Computed values

Compound; System; Functional; Remark; E_sol(Ce) per Ce, fluorite CeO2 absorbed, monoclinic HfO2 expelled [eV per Ce]; ΔE_vac(doped) − ΔE_vac(undoped) with ΔE_vac taken as dopant-side face minus far face [eV]
vacuum-separated Hf0.5Zr0.5O2 (101) slab containing 6 cation planes and constructed from the tetragonal structure (space group P42/nmc); indexed on a 3.6 × 3.6 × 5.2 Å cell, Hf and Zr in alternate planes, bare, doped with 1 Ce for Hf per 45 Å² cell, dopants in the outermost cation layer; r2SCAN+rVV10; not checked against measurements; -0.826; -0.37